Simulation summary

tetragonal BTaO<sub>4</sub> (110) surface (I4<sub>1</sub>/amd, no. 141), thickness t = 6.6 Å / SevenNet-0 (machine-learned potential) / specific surface energy 1.37 J/m2
SiO2 (I-4), (110) surface, 18.8 Å film / GGA-PBEsol (remark: doubtful: it includes the strain energy of another functional's geometry) / specific surface energy 1.70 J/m2 [experiment: SiO2 (phase not stated): mean surface energy 0.2577 J/m² (powder, filler surface in air, sum of dispersion and polar components, gravimetric wetting measurement)]
monoclinic Pd<sub>2</sub>PtCo<sub>3</sub>O<sub>6</sub> (100) surface (C2/m, no. 12), thickness t = 4.9 Å / PET-OMAD-S (machine-learned potential) / specific surface energy 1.87 J/m2
trigonal Hf<sub>2</sub>NbN<sub>3</sub> (10-10) surface (P-3m1, no. 164), thickness t = 11.0 Å / GGA-PBE / specific surface energy 2.35 J/m2
Heusler TiRu2Al (Fm-3m), (110) surface, 12.8 Å film / MACE-MPA-0 (machine-learned potential) / specific surface energy 2.46 J/m2
Ti2Pd3 (Cmcm), (001) surface, 9.1 Å film / CHGNet 0.3.0 (machine-learned potential) / specific surface energy 0.88 J/m2
CePtSi2 (Cmcm), (001) surface, 8.5 Å film / GGA-PBE / specific surface energy 1.21 J/m2
LuAl3 (P63/mmc), (0001) surface, 6.9 Å film / LDA (VWN) (remark: doubtful: it includes the strain energy of another functional's geometry) / specific surface energy 1.38 J/m2
WN (P63/mmc), (10-10) surface, 4.9 Å film / MACE-MPA-0 (machine-learned potential) / specific surface energy 1.01 J/m2
C54 TiSi<sub>2</sub> (100) surface, thickness t = 4.8 Å / PET-OMAD-S (machine-learned potential) / specific surface energy 2.21 J/m2
monoclinic HfTiO<sub>4</sub> (010) surface (Pc, no. 7), thickness t = 9.9 Å / GGA-PBEsol / specific surface energy 1.53 J/m2
cubic MgAg<sub>2</sub>La (110) surface (Fm-3m, no. 225), thickness t = 7.6 Å / revPBE (remark: doubtful: it includes the strain energy of another functional's geometry) / specific surface energy 0.64 J/m2
rhombohedral NiGe (11-20) surface (R-3m, no. 166), thickness t = 9.8 Å / SevenNet-0 (machine-learned potential) / specific surface energy 0.65 J/m2
tetragonal Ta<sub>2</sub>Mo<sub>2</sub>CN (100) surface (I-4m2, no. 119), thickness t = 8.7 Å / GGA-PBEsol / specific surface energy 2.36 J/m2
orthorhombic TlGaAlP<sub>3</sub> (010) surface (Imm2, no. 44), thickness t = 6.0 Å / r2SCAN+D3(BJ) (remark: doubtful: it includes the strain energy of another functional's geometry) / specific surface energy 0.97 J/m2
orthorhombic GaAlN<sub>2</sub> (010) surface (Pmc2<sub>1</sub>, no. 26), thickness t = 16.3 Å / PET-MAD-S 1.6 (machine-learned potential) / specific surface energy 1.91 J/m2
orthorhombic Y<sub>2</sub>Re<sub>2</sub>AlSb (010) surface (Amm2, no. 38), thickness t = 6.3 Å / GGA-PBE (remark: doubtful: it includes the strain energy of another functional's geometry) / specific surface energy 1.73 J/m2
rhombohedral ScCdInO<sub>4</sub> (11-20) surface (R3m, no. 160), thickness t = 8.7 Å / GGA-PBE / specific surface energy 0.91 J/m2
orthorhombic TiGeSi (010) surface (Fdd2, no. 43), thickness t = 8.6 Å / GGA-PBE (remark: doubtful: it includes the strain energy of another functional's geometry) / specific surface energy 1.69 J/m2
tetragonal In<sub>2</sub>AlAs<sub>3</sub> (100) surface (I-4m2, no. 119), thickness t = 8.4 Å / LDA (remark: doubtful: it includes the strain energy of another functional's geometry) / specific surface energy 0.71 J/m2
orthorhombic TiSiO<sub>4</sub> (010) surface (Cmmm, no. 65), thickness t = 9.4 Å / PBE+U (remark: doubtful: it includes the strain energy of another functional's geometry) / specific surface energy 1.30 J/m2
Pt2Mo-type VNi<sub>2</sub> (001) surface (Immm, no. 71), thickness t = 15.0 Å / LDA / specific surface energy 3.57 J/m2
orthorhombic Hf<sub>2</sub>TiN<sub>3</sub> (010) surface (Immm, no. 71), thickness t = 4.5 Å / r2SCAN+rVV10 (remark: doubtful: it includes the strain energy of another functional's geometry) / specific surface energy 1.97 J/m2
In2AsSb (P3m1), (11-20) surface, 8.9 Å film / GGA-PBEsol / specific surface energy 0.39 J/m2
orthorhombic WMo<sub>3</sub> (010) surface (Cmmm, no. 65), thickness t = 4.5 Å / GGA-PBE / specific surface energy 2.80 J/m2
trigonal GaAl<sub>3</sub>N<sub>3</sub>P (11-20) surface (P3m1, no. 156), thickness t = 8.3 Å / revPBE (remark: doubtful: it includes the strain energy of another functional's geometry) / specific surface energy 0.81 J/m2
Na2PtO2 (Immm), (010) surface, 9.3 Å film / rVV10 (remark: doubtful: it includes the strain energy of another functional's geometry) / specific surface energy 0.86 J/m2
tetragonal NbP (110) surface (I4<sub>1</sub>md, no. 109), thickness t = 10.6 Å / PET-OMat-S (machine-learned potential) / specific surface energy 2.16 J/m2
tetragonal Cr<sub>2</sub>In (110) surface (I4/mmm, no. 139), thickness t = 10.6 Å / r2SCAN+rVV10 (remark: doubtful: it includes the strain energy of another functional's geometry) / specific surface energy 1.80 J/m2
orthorhombic ZrTiSi<sub>2</sub> (010) surface (Pmc2<sub>1</sub>, no. 26), thickness t = 10.3 Å / PW91 (remark: doubtful: it includes the strain energy of another functional's geometry) / specific surface energy 2.22 J/m2
trigonal GeSiCSn (11-20) surface (P3m1, no. 156), thickness t = 5.6 Å / GGA-PBEsol / specific surface energy 1.08 J/m2
CdZn2S2Se (I-4m2), (100) surface, 9.9 Å film / LDA (remark: doubtful: it includes the strain energy of another functional's geometry) / specific surface energy 0.56 J/m2